Calculations on an O atom (neighbours Ga at 1.86 Å (which has 3 O), Zn at 1.93 Å (4 O), In at 2.06 Å (5 O); 3.09 Å from the defect) at an O vacancy (charge +1; the missing O was bonded to 2 Ga and 1 Zn; nearest metals Zn at 1.8 Å, Ga at 1.9 Å, Ga at 2.3 Å, Ga at 2.9 Å and Ga at 3.6 Å) in amorphous InGaZnO_x (In/Ga/Zn molar ratio 1/2/1) with LAK on r²SCAN geometries (remark: a learned potential made the glass; this form is never the stable one in HSE06) yield a N_s↑ − N_s↓ in the atom's PAW sphere of 0.006 electrons and a spin-up minus spin-down p occupancy of the atom's PAW sphere of 0.054 electrons. With r2SCAN, we obtain for an In atom (neighbours O at 2.02, 2.11, 2.20 and 2.22 Å; nearest metal Zn at 2.77 Å; 1.6 Å from the defect) with the most spin in its sphere at an O vacancy (charge +1; the missing O was bonded to 2 In and 1 Zn; nearest metals In at 1.6 Å, Zn at 2.1 Å, In at 2.5 Å, In at 2.6 Å and Zn at 2.7 Å) in amorphous In-Zn-O with In:Zn = 5:1 (remark: a learned potential made the glass; it may ionize in a larger cell; this form is never the stable one in HSE06) a N_s↑ − N_s↓ in the atom's PAW sphere of 0.056 electrons, a spin-up minus spin-down p occupancy of the atom's PAW sphere of 0.045 electrons and an atomic d spin population ρ_d within the PAW radius of 0.007 electrons. With LAK on r²SCAN geometries, we obtain for an In atom (neighbours O at 2.13, 2.15, 2.16, 2.17, 2.21 and 2.56 Å; nearest metal Ga at 3.03 Å; 4.56 Å from the defect) at an O vacancy (charge +1; the missing O was bonded to 1 In, 1 Ga and 1 Zn; nearest metals Ga at 1.6 Å, In at 2.3 Å, Zn at 2.6 Å, Ga at 3.4 Å and Zn at 3.5 Å) in amorphous In-Ga-Zn oxide (In:Ga:Zn = 2:1:1) (remark: a learned potential made the glass; this form is never the stable one in HSE06) a N_s↑ − N_s↓ in the atom's PAW sphere of 0.001 electrons, a spin-up minus spin-down p occupancy of the atom's PAW sphere of 0.000 electrons and an atomic d spin population ρ_d within the PAW radius of 0.000 electrons. With HSE06 on r²SCAN geometries, we obtain for a Zn atom (neighbours O at 1.90, 1.90 and 1.90 Å; H at 1.82 Å; nearest metal Zn at 3.02 Å; 1.82 Å from the defect) at interstitial H (charge 0; as H on metal; nearest metals Zn at 1.7 Å, Zn at 1.8 Å, In at 2.9 Å, In at 3.3 Å and In at 3.5 Å) in amorphous InGaZnO_x (In/Ga/Zn molar ratio 2/1/2) (remark: a learned potential made the glass; the structure isn't a minimum in HSE06; this form is never the stable one in HSE06) a N_s↑ − N_s↓ in the atom's PAW sphere of -0.005 electrons, a spin-up minus spin-down p occupancy of the atom's PAW sphere of 0.016 electrons and an atomic d spin population ρ_d within the PAW radius of 0.036 electrons. With LAK on r²SCAN geometries, we obtain for a Ga atom (neighbours O at 1.81, 1.82 and 1.83 Å; H at 1.73 Å; nearest metal Zn at 3.15 Å; 1.73 Å from the defect) at an O vacancy holding two H (charge +1; as two H on metals; the missing O was bonded to 1 Ga and 2 Zn; nearest metals Zn at 1.8 Å, Ga at 2.2 Å, Zn at 2.5 Å, Zn at 3.3 Å and Ga at 3.7 Å) in low-density amorphous structure of InGaZnO4 at 5.53 grams per cubic centimetre (remark: a learned potential made the glass; the structure isn't a minimum in HSE06; this form is never the stable one in HSE06) a N_s↑ − N_s↓ in the atom's PAW sphere of -0.002 electrons, a spin-up minus spin-down p occupancy of the atom's PAW sphere of 0.009 electrons and an atomic d spin population ρ_d within the PAW radius of 0.011 electrons. Calculations on a Zn atom (neighbours O at 1.99, 2.01, 2.11, 2.12 and 2.30 Å; nearest metal Zn at 3.00 Å; 3.66 Å from the defect) at interstitial H (charge 0; as H on metal; nearest metals Zn at 1.7 Å, Zn at 1.8 Å, Ga at 3.1 Å, Ga at 3.2 Å and Zn at 3.7 Å) in amorphous In-Ga-Zn oxide (In:Ga:Zn = 1:1:4) with r2SCAN (remark: a learned potential made the glass; the structure isn't a minimum in HSE06; this form is never the stable one in HSE06) yield a N_s↑ − N_s↓ in the atom's PAW sphere of -0.001 electrons, a spin-up minus spin-down p occupancy of the atom's PAW sphere of -0.001 electrons and an atomic d spin population ρ_d within the PAW radius of 0.005 electrons. With r2SCAN, we obtain for an In atom (neighbours O at 2.04, 2.14 and 2.17 Å; nearest metal In at 3.27 Å; 1.9 Å from the defect) with the most spin in its sphere at an O vacancy (charge +1; the missing O was bonded to 4 In; nearest metals In at 1.9 Å, In at 2.2 Å, In at 2.2 Å, In at 2.7 Å and In at 4.0 Å) in amorphous-phase In2O3 (remark: a learned potential made the glass; it may ionize in a larger cell; this form is never the stable one in HSE06) a N_s↑ − N_s↓ in the atom's PAW sphere of 0.112 electrons, a spin-up minus spin-down p occupancy of the atom's PAW sphere of 0.078 electrons and an atomic d spin population ρ_d within the PAW radius of 0.004 electrons. Calculations on an In atom (neighbours O at 2.08, 2.14, 2.14, 2.16 and 2.19 Å; nearest metal Zn at 3.17 Å; 5.1 Å from the defect) at an O vacancy (charge +1; the missing O was bonded to 1 In, 1 Ga and 2 Zn; nearest metals Ga at 1.9 Å, Zn at 2.0 Å, Zn at 2.3 Å, In at 2.8 Å and Ga at 3.5 Å) in amorphous InGaZnO_x (In/Ga/Zn molar ratio 1/3/6) with LAK on r²SCAN geometries (remark: a learned potential made the glass; this form is never the stable one in HSE06) yield a N_s↑ − N_s↓ in the atom's PAW sphere of 0.003 electrons, a spin-up minus spin-down p occupancy of the atom's PAW sphere of 0.002 electrons and an atomic d spin population ρ_d within the PAW radius of 0.000 electrons.